Simulation summary

La2Au2In3 in C2/m was studied in DFT (r2SCAN), where its avg. Bader vol. (La) equals 23.8 Å3, its avg. Bader vol. (Au) equals 28.1 Å3 and its avg. Bader vol. (In) equals 24.7 Å3.
Within DFT (r2SCAN), Pa2GeAs3 in P-4m2 is found to have a Drude plasma energy ħΩ_p of 3.36 eV, a root mean square (RMS) electron velocity on the Fermi surface of 4.35 ×10⁵ m/s, a ρλ of 20.9 ×10⁻¹⁶ Ω m², a min. plasma freq. of 1.92 eV, a largest principal plasma frequency of 3.89 eV and a product of bulk resistivity and mean free path (ρ_0λ) along the optimal axis of 15.9 ×10⁻¹⁶ Ω m².
Within DFT (r2SCAN), CeZr2N4 in R-3m is found to have a VB1–VB2 splitting of 1.02 eV.
Within r2SCAN+rVV10 shifted to the HSE06 gap, CsLiTl2Cl8 in R32 is found to have an ordinary index n_o at 589 nm (E ⊥ c) of 1.93 and a refractive index at 589 nm for light polarized along c of 1.86.